Calculated properties

Q: What does r²SCAN give for a hydrogen dopant on a nitrogen site (HN) in cubic BN (F-43m) (charge-neutral defect, H displaced from the lattice site after relaxation)?
A: The on-site spring constant k_min of hydrogen in the most compliant direction is 4.5 eV/Å², the H self-force constant in the principal direction of intermediate stiffness is 4.5 eV/Å² and the largest eigenvalue of the on-site force-constant matrix of H is 36.1 eV/Å².

Q: What does GGA-PBEsol give for a hydrogen interstitial defect (H_i) in rutile GeO2 (P42/mnm) (defect charge of +1)?
A: The on-site spring constant k_min of hydrogen in the most compliant direction is 2.9 eV/Å², the H self-force constant in the principal direction of intermediate stiffness is 5.4 eV/Å² and the largest eigenvalue of the on-site force-constant matrix of H is 30.9 eV/Å².